DyCoGe (space group Pnma) by r²SCAN → volume per atom 18 Å³/atom
Na3CoO7C2 (space group P-1) by r2SCAN+U → magnetic moment 0.0 μB/atom
TiAl2Sr2O7 (space group P-42_1m), (201) surface plane by r²SCAN → surface energy per unit area 1.0 J/m^2
CeICl (space group P6_3mc) by r2SCAN+U → theoretical density 4.63 g/cm3, energy above the convex hull of competing phases 9 meV/atom